Calculated properties

LDA run on orthorhombic AlNiCa [Pbcm, no. 57] finished: density of states within about 0.4 eV of the Fermi energy = 0.539 states/eV per atom
PBEsol run on tetragonal Zn₂TiMg [P4/mmm, no. 123], neutral Mg vacancy (V_Mg), 32-atom cell finished: density of states within about 0.4 eV of the Fermi energy = 0.600 states/eV per atom
r2SCAN-L run on Y2Zn4GaAl3 [P-4m2] finished: density of states within about 0.4 eV of the Fermi energy = 0.246 states/eV per atom
PBEsol run on trigonal Al₃NiSr₃Ge₂ [P31m, no. 157], neutral Al vacancy (V_Al), 27-atom cell finished: density of states within about 0.4 eV of the Fermi energy = 0.499 states/eV per atom
PBEsol run on Ti3MoC3N [Cm] finished: density of states within about 0.4 eV of the Fermi energy = 0.359 states/eV per atom
vdW-DF-cx run on B2 GaCo [Pm3̄m, no. 221] finished: density of states within about 0.4 eV of the Fermi energy = 0.619 states/eV per atom
PBEsol run on Ni6HfGe4 [P-6m2], neutral Ni vacancy (11-fold site), 33-atom cell finished: density of states within about 0.4 eV of the Fermi energy = 0.520 states/eV per atom
PBEsol run on B2 RhAl [Pm-3m], Ru substituting for Al, 12.5% Ru finished: density of states within about 0.4 eV of the Fermi energy = 0.649 states/eV per atom, near-E_F spin polarization = -12.90 %, maximum site-projected spin moment = 0.883 Bohr magnetons
MS0 run on Sc3PdGa5 [P31m], neutral Ga interstitial, 27-atom cell finished: density of states within about 0.4 eV of the Fermi energy = 0.354 states/eV per atom
HSE06 run on tetragonal YMg₄Sr₃ [P4/mmm, no. 123], neutral Sr-on-Y antisite defect (Sr_Y), 32-atom cell finished: density of states within about 0.4 eV of the Fermi energy = 0.703 states/eV per atom
r2SCAN+SOC run on monoclinic Sn₂Ge₅ [Cm, no. 8] finished: density of states within about 0.4 eV of the Fermi energy = 0.060 states/eV per atom
PBEsol run on SrAuP [I-4m2], neutral O interstitial, 30-atom cell finished: density of states within about 0.4 eV of the Fermi energy = 0.211 states/eV per atom